Calculated properties

wurtzite AlN [P63mc], +2.4% shear strain between [0001] and [11-20]
functional: PW91
average electron effective mass: 0.30 m_e

Bi2SbS3 [P-3m1], at 2 GPa
functional: WC
calculated bandgap energy: 0.00 eV

trigonal Sn<sub>2</sub>GeS<sub>3</sub> [P-3m1]
functional: MACE-MPA-0 (machine-learned potential)
lowest optical phonon frequency at Γ (imaginary shown as negative): -52.24 cm-1

rhombohedral barium mercury fluoride (BaHgF<sub>4</sub>) [R-3m]
functional: PBE0@PBE
calculated min. direct gap: 5.266 eV

monoclinic Sr-Hf-Pb-Bi compound Sr<sub>2</sub>Hf<sub>2</sub>Pb<sub>2</sub>Bi [Cc], +4.5% shear strain between [001] and [010]
functional: PET-OMAD-S (machine-learned potential)
strain-induced change in total energy: 2.527 meV atom⁻¹
shearing stress (τ): 0.622 GPa

wurtzite beryllium oxide
functional: rSCAN
remark: doubtful: it includes the strain energy of another functional's geometry
formation enthalpy: -2.96 eV per atom
experimental value: formation enthalpy -599 kJ/mol (298 K)

monoclinic niobium pentoxide (Nb<sub>2</sub>O<sub>5</sub>) [P2/m]
functional: GW (G₀W₀@PBE)
calculated min. direct gap: 3.506 eV
experimental value: Nb2O5 (orthorhombic, Pbam): band gap 3.5 eV

orthorhombic HfCSi [Fdd2], at 1.5 GPa
functional: PBE
V/N: 13.9 A^3/atom

chalcopyrite cadmium silicon arsenide
functional: PBE
remark: without LO-TO splitting
top zone-centre optical mode: 368 cm-1

orthorhombic scandium lead niobium oxide (ScPb<sub>2</sub>NbO<sub>6</sub>) [Pmm2], -1% biaxial strain in the (010) plane
functional: PBEsol
V/N: 13.5 A^3/atom

Mg2PBr [R3m]
functional: PET-OMat-S+D3(BJ) (machine-learned potential)
compression modulus: 32 GPa

hexagonal Ag-Hg compound Ag<sub>2</sub>Hg [P6/mmm]
functional: PW91
remark: doubtful
average electron speed at the Fermi level: 10.96 10⁵ m/s

Co8Ni5B4 [Cmmm]
functional: PBE
unit-cell edge length a: 7.721 angstrom
cell parameter along the b axis: 14.81 angstrom
lattice parameter c: 2.833 angstrom

hexagonal gallium phosphide (GaP) [P6<sub>3</sub>/mmc]
functional: optB88-vdW
Hill shear modulus: 19.02 GPa
VRH Young's modulus: 49.08 GPa
elastic stiffness coefficient c<sub>11</sub>: 183.8 GPa
elastic stiffness coefficient c<sub>12</sub>: 75.24 GPa
elastic stiffness coefficient c<sub>13</sub>: 2.35 GPa
experimental value: GaP (F-43m): shear modulus 56.5 GPa, Young's modulus 139 GPa (polycrystal, 298 K)

orthorhombic platinum silicide [Pnma], +1.5% uniaxial strain along [100], other dimensions held
functional: WC
electronic density of states near the Fermi level (within about 0.2 eV): 0.237 states/eV per atom

Al4Se3S [P3m1]
functional: r2SCAN+D3(BJ)
formation enthalpy: -0.86 eV per atom

orthorhombic ZrGe<sub>2</sub>O<sub>6</sub> [C222]
functional: PBE
remark: doubtful
harmonic mean of the directional hole effective masses: 2.857 m_e

TaVSe5 [P2/m]
functional: PBEsol
average first-shell bond length around the Se site: 2.479 angstrom

tetragonal ordered InP<sub>0.8</sub>As<sub>0.2</sub> [I-4]
functional: PET-OMat-S+D3(BJ) (machine-learned potential)
compression modulus: 62 GPa

trigonal ordered InSe<sub>0.75</sub>S<sub>0.25</sub> [P3m1], +1% biaxial strain in the (0001) plane
functional: PBE+D3(BJ)
strain perpendicular to the (0001) plane: -0.686 %

cubic potassium cadmium chloride (K<sub>6</sub>CdCl<sub>8</sub>) [Fm-3m]
functional: PBEsol
remark: doubtful
harmonic mean of the directional hole effective masses: 5.657 m_e

CdZn5S5Se [P3m1]
functional: Stillinger-Weber (force field)
Hill shear modulus: 31.74 GPa
VRH Young's modulus: 84.22 GPa
elastic stiffness coefficient c<sub>11</sub>: 124.7 GPa
elastic stiffness coefficient c<sub>12</sub>: 57.74 GPa
elastic stiffness coefficient c<sub>13</sub>: 57.60 GPa
elastic stiffness coefficient c<sub>33</sub>: 134.6 GPa

monoclinic tungsten platinum silicide (W<sub>3</sub>Pt<sub>2</sub>Si<sub>4</sub>) [C2/m]
functional: PBEsol
formation enthalpy: -0.13 eV per atom

tantalum tin telluride (TaSnTe<sub>4</sub>), isolated sheet
functional: PBEsol
formation enthalpy: -0.19 eV per atom